transition-state theory with Eckart tunneling on ωB97M-V//ωB97X-D3(BJ) run on gas-phase oxidative addition Rh(hfac)(CO)2 + CH4 → RhH(hfac)(CH3)(CO)2, hfac: hexafluoroacetylacetonate (remark: this method missed its lab check on rates; may be far slower at low pressure) finished: log₁₀ reaction probability per collision (100 °C, high-pressure limit) = -24.8, log₁₀ reaction probability per collision (200 °C, high-pressure limit) = -20.2, log₁₀ reaction probability per collision (300 °C, high-pressure limit) = -17.2, log₁₀ reaction probability per collision (400 °C, high-pressure limit) = -15.1
transition-state theory with Eckart tunneling on ωB97M-V//ωB97X-D3(BJ) run on the gas-phase abstraction MoOCl3 + SiCl3 → MoOCl2 + SiCl4 (remark: not checked against measurements; overstated, as the saddle lies below the reactants) finished: log₁₀ reaction probability per collision (100 °C, high-pressure limit) = -0.3, log₁₀ reaction probability per collision (200 °C, high-pressure limit) = -1.5, log₁₀ reaction probability per collision (300 °C, high-pressure limit) = -2.4, log₁₀ reaction probability per collision (400 °C, high-pressure limit) = -3.0
transition-state theory with Eckart tunneling on ωB97M-V//ωB97X-D3(BJ) run on the gas-phase reaction HfCp2Cl2 + Si(OSiH3)3 → HfCp2Cl + SiCl(OSiH3)3, second reactant: a molecular model of an E′ centre, which is a threefold Si with an unpaired electron; surface modeled: silica (remark: not checked against measurements; strong spin-orbit coupling is left out) finished: log₁₀ reaction probability per collision (100 °C, high-pressure limit) = -9.2, log₁₀ reaction probability per collision (200 °C, high-pressure limit) = -8.9, log₁₀ reaction probability per collision (300 °C, high-pressure limit) = -8.6, log₁₀ reaction probability per collision (400 °C, high-pressure limit) = -8.4
transition-state theory with Eckart tunneling on ωB97M-V//ωB97X-D3(BJ) run on gas-phase reaction Sn(CH3)(NH2)3 + NH3 → Sn(NH2)4 + CH4 (remark: this method missed its lab check on rates) finished: log₁₀ reaction probability per collision (100 °C, high-pressure limit) = -26.1, log₁₀ reaction probability per collision (200 °C, high-pressure limit) = -21.8, log₁₀ reaction probability per collision (300 °C, high-pressure limit) = -18.9, log₁₀ reaction probability per collision (400 °C, high-pressure limit) = -16.9
transition-state theory with Eckart tunneling on ωB97M-V//ωB97X-D3(BJ) run on gas-phase reaction WF6 + CH3CH2OH → W(CH3CH2O)F5 + HF (remark: this method missed its lab check on rates) finished: log₁₀ reaction probability per collision (100 °C, high-pressure limit) = -12.5, log₁₀ reaction probability per collision (200 °C, high-pressure limit) = -11.0, log₁₀ reaction probability per collision (300 °C, high-pressure limit) = -10.0, log₁₀ reaction probability per collision (400 °C, high-pressure limit) = -9.3
transition-state theory with Eckart tunneling on ωB97M-V//ωB97X-D3(BJ) run on gas-phase reaction W(OH)3Br2 + H2O → W(OH)4Br + HBr (remark: this method missed its lab check on rates; strong spin-orbit coupling is left out) finished: log₁₀ reaction probability per collision (100 °C, high-pressure limit) = -4.4, log₁₀ reaction probability per collision (200 °C, high-pressure limit) = -4.6, log₁₀ reaction probability per collision (300 °C, high-pressure limit) = -4.7, log₁₀ reaction probability per collision (400 °C, high-pressure limit) = -4.8
transition-state theory with Eckart tunneling on ωB97M-V//ωB97X-D3(BJ) run on homogeneous gas reaction Al(CH3)3 + CF3 → Al(CH2)(CH3)2 + CHF3 (abstraction route) finished: log₁₀ reaction probability per collision (100 °C, high-pressure limit) = -8.2, log₁₀ reaction probability per collision (200 °C, high-pressure limit) = -7.6, log₁₀ reaction probability per collision (300 °C, high-pressure limit) = -7.2, log₁₀ reaction probability per collision (400 °C, high-pressure limit) = -6.9
transition-state theory with Eckart tunneling on ωB97M-V//ωB97X-D3(BJ) run on gas-phase protolysis WH(CH3O)Cp2 + CH3OH → W(CH3O)2Cp2 + H2 (remark: this method missed its lab check on rates) finished: log₁₀ reaction probability per collision (100 °C, high-pressure limit) = -33.1, log₁₀ reaction probability per collision (200 °C, high-pressure limit) = -27.2, log₁₀ reaction probability per collision (300 °C, high-pressure limit) = -23.3, log₁₀ reaction probability per collision (400 °C, high-pressure limit) = -20.5
transition-state theory with Eckart tunneling on ωB97M-V//ωB97X-D3(BJ) run on protolytic cleavage of a ligand from TaBr5 by CH3CH(CH3)OH yielding Ta(CH3CH(CH3)O)Br4 and HBr in the gas phase (remark: this method missed its lab check on rates; overstated, as the saddle lies below the reactants) finished: log₁₀ reaction probability per collision (100 °C, high-pressure limit) = -3.3, log₁₀ reaction probability per collision (200 °C, high-pressure limit) = -4.0, log₁₀ reaction probability per collision (300 °C, high-pressure limit) = -4.3, log₁₀ reaction probability per collision (400 °C, high-pressure limit) = -4.6
transition-state theory with Eckart tunneling on ωB97M-V//ωB97X-D3(BJ) run on homogeneous gas reaction MoCl4 + SiCl3 → MoCl3 + SiCl4 (abstraction route) (remark: not checked against measurements; overstated, as the saddle lies below the reactants) finished: log₁₀ reaction probability per collision (100 °C, high-pressure limit) = -2.7, log₁₀ reaction probability per collision (200 °C, high-pressure limit) = -3.4, log₁₀ reaction probability per collision (300 °C, high-pressure limit) = -3.9, log₁₀ reaction probability per collision (400 °C, high-pressure limit) = -4.2
transition-state theory with Eckart tunneling on ωB97M-V//ωB97X-D3(BJ) run on gas-phase reaction RuF5 + HI → RuF4I + HF (remark: this method missed its lab check on rates; in ωB97M-V at 300 °C it's limited by collisions, so only an upper bound; overstated, as the saddle lies below the reactants) finished: log₁₀ reaction probability per collision (100 °C, high-pressure limit) = 0.0, log₁₀ reaction probability per collision (200 °C, high-pressure limit) = 0.0, log₁₀ reaction probability per collision (300 °C, high-pressure limit) = -0.1, log₁₀ reaction probability per collision (400 °C, high-pressure limit) = -0.4
transition-state theory with Eckart tunneling on ωB97M-V//ωB97X-D3(BJ) run on IrCl(CO)3 + Si2H6 → IrH(CO)3 + SiH3SiH2Cl (gas-phase ligand exchange) (remark: not checked against measurements) finished: log₁₀ reaction probability per collision (100 °C, high-pressure limit) = -10.2, log₁₀ reaction probability per collision (200 °C, high-pressure limit) = -9.3, log₁₀ reaction probability per collision (300 °C, high-pressure limit) = -8.7, log₁₀ reaction probability per collision (400 °C, high-pressure limit) = -8.2
transition-state theory with Eckart tunneling on ωB97M-V//ωB97X-D3(BJ) run on the gas-phase protolysis Pt(MeCp)(CH3)3 + (CH3)2NNH2 → Pt(CH3N(CH3)NH)(MeCp)(CH3)2 + CH4 (remark: this method missed its lab check on rates) finished: log₁₀ reaction probability per collision (100 °C, high-pressure limit) = -33.6, log₁₀ reaction probability per collision (200 °C, high-pressure limit) = -28.2, log₁₀ reaction probability per collision (300 °C, high-pressure limit) = -24.5, log₁₀ reaction probability per collision (400 °C, high-pressure limit) = -21.9
transition-state theory with Eckart tunneling on ωB97M-V//ωB97X-D3(BJ) run on gas-phase abstraction Ru(cymene)(tmm) + F → Ru(cyclo[C(CH(CH3)2)CHCHC(CH2)CHCH])(tmm) + HF, cymene: p-cymene, tmm: trimethylenemethane (remark: not checked against measurements; in ωB97M-V at 300 °C it's limited by collisions, so only an upper bound; overstated, as the saddle lies below the reactants) finished: log₁₀ reaction probability per collision (100 °C, high-pressure limit) = 0.0, log₁₀ reaction probability per collision (200 °C, high-pressure limit) = 0.0, log₁₀ reaction probability per collision (300 °C, high-pressure limit) = 0.0, log₁₀ reaction probability per collision (400 °C, high-pressure limit) = 0.0
transition-state theory with Eckart tunneling on ωB97M-V//ωB97X-D3(BJ) run on gas-phase addition MoO2Br2 + SiCl(CH3)3 → MoO(Si(CH3)3(O))Br2Cl (remark: not checked against measurements; may be far slower at low pressure) finished: log₁₀ reaction probability per collision (100 °C, high-pressure limit) = -18.6, log₁₀ reaction probability per collision (200 °C, high-pressure limit) = -16.0, log₁₀ reaction probability per collision (300 °C, high-pressure limit) = -14.3, log₁₀ reaction probability per collision (400 °C, high-pressure limit) = -13.1